First-principles data

compound  symmetry  case  theory  remark  result
the reaction Ir(CH2CHCH2)(CO)3* + O* → Ir(CH2CHCH)(CO)3* + OH* on Ir(111) precovered with 7.4 O per nm²  -  1.61 nm² cell  rev-vdW-DF2  this method missed its lab check on clean surfaces' barriers; the barrier may be far too high, as the path may not begin at the reactant's lowest pose; the clean surface was searched harder than the layer; the clean surface's cell may differ in width; it binds differently on the clean surface  coverage-induced shift of the transition-state energy from its clean-surface value, both relative to the gas phase 2.36 eV
gaseous SiH(NSi2H6)  -  name: (disilylamido)hydridosilicon  binary-encounter-Bethe (BEB) theory on G0W0 levels//ωB97X-D3(BJ)  this method missed its lab check  maximum total electron-impact ionization cross section 14.8 Å²
Mg-W co-doped m-HfO2 (P21/c), 3.12 cat% Mg and 3.12 cat% W  -  relaxed lattice parameters and positions (zero stress), one Hf30MgWO64 SQS, no configurational averaging  r²SCAN+rVV10  not checked against measurements  energy relative to the polar o-phase (Pca2_1) -42.8 meV per formula unit
Cs adatom on free-standing 1L 1H-MoSe2 with a MoSe6 nanopore (one Mo and all six Se bonded to it absent)  -  at the saddle point for penetration through the sheet  r²SCAN+rVV10  -  ΔE_def(sheet) 0.26 eV
reaction Ni(Me-amd)2* → Ni(CH3NC(CH3)NCH2)(Me-amd)* + H* on Al/Ni-terminated NiAl(110) precovered with 12.2 Al per nm²  -  1.64 nm² cell, Me-amd: N,N'-dimethylacetamidinate  RPBE//rev-vdW-DF2  the surface itself rearranges; an adsorbed state may be short-lived  reaction barrier measured from the adsorbed reactant 1.71 eV
In-Ga-Zn oxide (amorphous, 2:1:2 metal atomic ratio)  -  Ga atom (bonded to 4 O; 2.31 Å from the defect) at interstitial H (charge -1; as a hydroxyl; nearest metals Ga at 2.3 Å, Zn at 2.4 Å, In at 2.9 Å, Zn at 3.1 Å and In at 3.3 Å)  HSE06 on r²SCAN geometries  such values missed their lab check; a learned potential made the glass; the structure isn't a minimum in HSE06; metals trap two of the electrons, and in HSE06 such forms are almost never as stable as charge +1; includes a lasting rearrangement of the glass; the sign means little, as η is near 1  ⁷¹Ga quadrupolar coupling constant C_Q 7.6 MHz
surface step SiH2I2* → SiH2I* + I* on the Ni termination of δ-Ni2Si(100) (cell axes b < a < c) covered beforehand with 2.9 PF3 per nm²  -  supercell area of 1.05 nm²  harmonic transition-state theory on optB88-vdW//rev-vdW-DF2  the same calculation in rev-vdW-DF2 missed its lab check on clean surfaces' barriers; the layer rearranges into a higher form than its reference, and a lower one may exist; a pose with a barely broken bond is lower; an adsorbate has partly split; an adsorbed state may be short-lived; it may split as it lands  log10 of the forward rate coefficient in s⁻¹ at 200 °C 9.4; log10 of the forward rate coefficient in s⁻¹ at 300 °C 9.9; log10 of the forward rate coefficient in s⁻¹ at 400 °C 10.3
In-Ga-Zn oxide (amorphous, 2:1:3 metal atomic ratio)  -  Ga atom (bonded to 5 O; to 4 O without the defect; 3.79 Å from the defect) at interstitial H (charge +1; as a hydroxyl; nearest metals Zn at 2.4 Å, Zn at 2.5 Å, In at 2.5 Å, Ga at 2.7 Å and In at 2.7 Å)  r2SCAN  not checked against measurements; a learned potential made the glass; includes a lasting rearrangement of the glass; without the cell's charged background, about 0.2 eV higher per unit of positive charge; with the core hole its sign may differ  ΔEB(Ga 1s, initial state) with respect to the pristine-film Ga average 0.10 eV; defect-induced initial-state shift in the Ga 1s binding energy of the same atom 0.07 eV
adsorbate-free cubic-phase TaN(100) with structural distortion  -  Cl atom (bonded to Ta, and to Ta of the surface; one of 4 alike) of intact adsorbed TaCl5, coverage 0.65 × 10¹⁴ cm⁻²  PBEsol ΔSCF on r²SCAN+rVV10 geometries  not checked against measurements; the thin slab distorts; the surface is metastable, as it has a lower form; the slab is probably too thin, so it may be 0.4 eV off  ΔEB(Cl 2p3/2) + Φ(adsorbate-free surface), relative to the average over 5 Cl bonded to Ta in gaseous TaCl5 -3.05 eV
bare TiN(100) + 1.4 Cl/nm²  -  recoil ejection of TiCl from the surface, TiCl with 5 Ti-N bonds to the surface given a translational kick straight out along the normal, its Ti starting 2.35 Å under the highest atom, in a 0.71 nm² cell at 0 K  PBEsol on r²SCAN geometries  not checked against measurements  unrelaxed removal energy of neutral TiCl (all atoms fixed) 9.40 eV
ordered Ga0.875Al0.125As  F-43m  Ge_Al, chemically ordered alloy  r²SCAN with HSE06 band edges + a hydrogenic model with r²SCAN's band mass  spin-orbit coupling matters here, and is left out; this method missed its lab check  (+1/0) donor level above the valence band 1.48 eV; (+1/0) donor level below the conduction band 0.01 eV
ZnInGaO4  R3m  Ta on Ga's site, ordered model, charge +2, no free-carrier scattering, 1e20 defects/cm³, 300 K, relaxation-time approximation  r²SCAN + T-matrix and Boltzmann transport  this method missed its lab check on dopants that give free carriers; the defect's scattering is probably a little low; the real, disordered material conducts heat much less well  phonon mean free path at 50% cumulative thermal conductivity 190 nm
bare β-Si3N4(0001)  -  C atom (bonded to 2 H, N and C; C-N 1.46 Å, C-C 1.53 Å; one of 3 alike) of intact adsorbed Zr(NEtMe)4, coverage 0.67 per nm²  r²SCAN ΔSCF on r²SCAN+rVV10 geometries  not checked against measurements; the surface is metastable, as it has a lower form; partly dissociated, with a bond stretched by over 18%  C 1s core-level shift (CLS) vs. gas-phase TEMAZ C bonded to 2 H, N and C 0.57 eV; initial-state part of the C 1s shift (relative to C bonded to 2 H, N and C in gaseous Zr(NEtMe)4) 1.56 eV; final-state (screening) part of the C 1s shift (relative to C bonded to 2 H, N and C in gaseous Zr(NEtMe)4) -0.99 eV
F/SiO2(0001) (α-quartz, F coverage 9.7 nm⁻²)  -  etch step (*O)2SiF2 + H(g) → (*O)SiHF2 + *O• (H• breaking the Si-O back bond, from the Si side), cell area 1.44 nm²  HSE06-D3(BJ)//r²SCAN+rVV10 with a ωB97M-V cluster correction  r2SCAN+rVV10 missed its lab check on barriers; a lower path may exist; semilocal DFT tends to lower or remove radicals' barriers  E_act (adsorbed reactants → TS) 2.56 eV; saddle-point energy relative to the separated-reactant asymptote 2.57 eV; reverse barrier 0.63 eV; overall forward barrier (maximum energy rise between any two states in reaction order) 2.57 eV
3C-silicon carbide  -  (P_Si–B_C) defect complex, 3C polytype, charge +1, spin 1/2, about Cs symmetry, nucleus: C with 4 Si at 1.87 to 1.89 Å, 3.15 Å from the atom with the most spin, mean of 2 alike  DD-PBE0 on HSE06 geometries  probably depends on the cell's size  isotropic ¹³C hyperfine coupling constant 1.70 MHz; ¹³C anisotropic hyperfine parameter b (A∥ = a + 2b) 2.67 MHz; local spin population from Voronoi analysis 0.022 electrons
m-hafnia  -  Os_Hf, charge -3, spin 1/2, about C1 symmetry, nucleus: O with 1 Os at 2.08 Å and 3 Hf at 2.10 to 2.22 Å, 2.08 Å from the atom with the most spin  PBEsol on HSE06 geometries  this charge is never the stable one  isotropic hyperfine parameter a for ¹⁷O 0.39 MHz; uniaxial hyperfine constant b of the oxygen-17 nucleus (A∥ = a + 2b) -2.99 MHz; ¹⁷O NQCC -3.13 MHz; local spin population from Voronoi analysis 0.017 electrons